First-principles data

Crystal	Space group	Case	Method	Remark	Result
PtNi	P213	-	GGA-PBEsol	doubtful: the cell is unstable against strain in DFT	elastic constant C11 166.3 GPa; elastic constant C12 276.0 GPa; elastic constant C44 -8.46 GPa
Y2BiN2	I4/mmm	-	GGA-PBEsol	doubtful: the cell is unstable against strain in DFT	elastic constant C11 25.55 GPa; elastic constant C12 65.71 GPa; elastic constant C13 35.37 GPa; elastic constant C33 18.96 GPa; elastic constant C44 10.00 GPa
Sr2Lu2O5	P4/mmm	-	HISS+SOC	doubtful: the cell is unstable against strain in DFT	elastic constant C11 159.7 GPa; elastic constant C12 174.5 GPa; elastic constant C13 62.58 GPa; elastic constant C33 146.6 GPa; elastic constant C44 34.35 GPa
PtB2SiO6	R-3	-	CHGNet 0.3.0 (machine-learned potential)	-	elastic constant C11 160.7 GPa; elastic constant C12 231.8 GPa; elastic constant C13 63.59 GPa; elastic constant C33 97.62 GPa; elastic constant C44 -190.8 GPa
W	Fm-3m	-	PET-OMat-S (machine-learned potential)	doubtful: the cell is unstable against strain in DFT	elastic constant C11 74.42 GPa; elastic constant C12 373.5 GPa; elastic constant C44 -64.74 GPa
BaCu3O4	Pm-3n	-	SevenNet-l3i5 (machine-learned potential)	-	elastic constant C11 126.3 GPa; elastic constant C12 128.3 GPa; elastic constant C44 26.03 GPa
TiPt2CoGe2	P-6m2	-	r²SCAN	doubtful	elastic constant C11 34.61 GPa; elastic constant C12 366.2 GPa; elastic constant C13 85.33 GPa; elastic constant C33 349.9 GPa; elastic constant C44 -9.53 GPa
BaCuPSe4	I-4	lattice fixed to that of BaCuPS4	GGA-PBEsol	-	elastic constant C11 51.85 GPa; elastic constant C12 29.18 GPa; elastic constant C13 40.95 GPa; elastic constant C33 50.32 GPa; elastic constant C44 -3.26 GPa
SrZn5	F-43m	-	PET-OMat-S (machine-learned potential)	doubtful: the cell is unstable against strain in DFT	elastic constant C11 16.23 GPa; elastic constant C12 52.46 GPa; elastic constant C44 -9.02 GPa
MnCr3Te4	P-42m	-	PET-OMat-S (machine-learned potential)	-	elastic constant C11 8.88 GPa; elastic constant C12 13.85 GPa; elastic constant C13 7.85 GPa; elastic constant C33 27.42 GPa; elastic constant C44 0.55 GPa
NbRh2Fe	P4/mmm	-	GGA-PBEsol	doubtful: the cell is unstable against strain in DFT	elastic constant C11 230.0 GPa; elastic constant C12 303.9 GPa; elastic constant C13 148.8 GPa; elastic constant C33 415.7 GPa; elastic constant C44 85.36 GPa
As2O2Te	I4/mmm	-	SevenNet-0 (machine-learned potential)	doubtful: it relaxed to a cell whose proportions differ from the given one's by over 8%	elastic constant C11 120.0 GPa; elastic constant C12 116.9 GPa; elastic constant C13 25.81 GPa; elastic constant C33 47.18 GPa; elastic constant C44 -28.79 GPa
RbK4CuAs2	R-3m	lattice fixed to that of RbK4CuSb2	HSE06	doubtful: the differences between the cells may be largely numerical noise or rounding	elastic constant C11 15.57 GPa; elastic constant C12 4.62 GPa; elastic constant C13 2.59 GPa
Ba2BiSbO6	R-3	-	r²SCAN	doubtful: the cell is unstable against strain in DFT	elastic constant C11 122.3 GPa; elastic constant C12 194.3 GPa; elastic constant C13 93.84 GPa; elastic constant C33 195.3 GPa; elastic constant C44 -10.77 GPa
Fe5GaSn2	P4/mmm	-	SevenNet-0 (machine-learned potential)	-	elastic constant C11 138.9 GPa; elastic constant C12 148.0 GPa; elastic constant C13 131.6 GPa; elastic constant C33 147.1 GPa; elastic constant C44 65.16 GPa
LaGaH6	R-3m	-	MACE-MPA-0 (machine-learned potential)	-	elastic constant C11 129.6 GPa; elastic constant C12 43.26 GPa; elastic constant C13 36.58 GPa; elastic constant C33 84.28 GPa; elastic constant C44 6.03 GPa
IrSi2	Fm-3m	-	SevenNet-0 (machine-learned potential)	-	elastic constant C11 181.2 GPa; elastic constant C12 181.2 GPa; elastic constant C44 11.21 GPa
Pt6Al	R-3	-	EAM (force field)	-	elastic constant C11 211.4 GPa; elastic constant C12 152.6 GPa; elastic constant C13 130.5 GPa; elastic constant C33 254.7 GPa; elastic constant C44 -5.20 GPa
SrSnF6	R-3m	-	GGA-PBEsol	doubtful: the cell is unstable against strain in DFT	elastic constant C11 71.09 GPa; elastic constant C12 69.33 GPa; elastic constant C13 35.03 GPa; elastic constant C33 120.2 GPa; elastic constant C44 12.86 GPa
Mn8Ru3Pd	P4/mmm	-	PET-OMat-S (machine-learned potential)	-	elastic constant C11 243.6 GPa; elastic constant C12 320.4 GPa; elastic constant C13 248.2 GPa; elastic constant C33 318.1 GPa; elastic constant C44 107.0 GPa
Ca3Al3Sn2VO14	P321	-	MACE-MPA-0 (machine-learned potential)	-	elastic constant C11 46.87 GPa; elastic constant C12 149.4 GPa; elastic constant C13 65.25 GPa; elastic constant C33 193.5 GPa; elastic constant C44 17.78 GPa
SnNi3Au3In3	P3m1	-	SevenNet-l3i5 (machine-learned potential)	-	elastic constant C11 95.87 GPa; elastic constant C12 75.52 GPa; elastic constant C13 43.21 GPa; elastic constant C33 54.71 GPa; elastic constant C44 -41.35 GPa
LuCu4	I4/m	lattice fixed to that of LuAg4	PET-OMAD-S (machine-learned potential)	-	elastic constant C11 47.27 GPa; elastic constant C12 3.53 GPa; elastic constant C13 20.76 GPa; elastic constant C33 27.67 GPa; elastic constant C44 20.73 GPa
ZrPt2Si2	I4/mmm	lattice fixed to that of ZrNi2Si2	SevenNet-l3i5 (machine-learned potential)	-	elastic constant C11 409.0 GPa; elastic constant C12 434.8 GPa; elastic constant C13 315.0 GPa; elastic constant C33 515.1 GPa; elastic constant C44 48.21 GPa
Sr2Al2O5	P4/mmm	-	rigid-ion Morse (force field)	-	elastic constant C11 173.6 GPa; elastic constant C12 201.2 GPa; elastic constant C13 76.14 GPa; elastic constant C33 216.4 GPa; elastic constant C44 71.57 GPa
Ta4Sb2AsP	P-3m1	lattice fixed to that of Hf4Sb2AsP	SevenNet-0 (machine-learned potential)	-	elastic constant C11 63.06 GPa; elastic constant C12 54.18 GPa; elastic constant C13 78.27 GPa; elastic constant C33 65.01 GPa; elastic constant C44 5.01 GPa
PbZnSeTe	P3m1	-	PET-OMAD-S (machine-learned potential)	-	elastic constant C11 57.31 GPa; elastic constant C12 21.91 GPa; elastic constant C13 14.04 GPa; elastic constant C33 43.30 GPa; elastic constant C44 -12.14 GPa
HfAuAg	I4mm	-	MACE-MPA-0 (machine-learned potential)	-	elastic constant C11 137.2 GPa; elastic constant C12 149.0 GPa; elastic constant C13 118.3 GPa; elastic constant C33 292.9 GPa; elastic constant C44 52.88 GPa
YSb2	P4/nmm	-	MACE-MPA-0 (machine-learned potential)	-	elastic constant C11 90.72 GPa; elastic constant C12 60.39 GPa; elastic constant C13 29.27 GPa; elastic constant C33 67.30 GPa; elastic constant C44 -48.52 GPa
AuNiP	P4/nmm	-	MACE-MPA-0 (machine-learned potential)	doubtful: the cell is unstable against strain in DFT	elastic constant C11 139.3 GPa; elastic constant C12 87.41 GPa; elastic constant C13 90.79 GPa; elastic constant C33 146.3 GPa; elastic constant C44 -8.63 GPa
Ru6BSi2	P-62m	-	PET-OMat-S (machine-learned potential)	doubtful: the cell is unstable against strain in DFT	elastic constant C11 284.1 GPa; elastic constant C12 310.2 GPa; elastic constant C13 153.8 GPa; elastic constant C33 448.5 GPa; elastic constant C44 130.7 GPa
AgRbLi2Te2	P4mm	-	r²SCAN	-	elastic constant C11 44.59 GPa; elastic constant C12 0.06 GPa; elastic constant C13 13.05 GPa; elastic constant C33 32.81 GPa; elastic constant C44 -5.19 GPa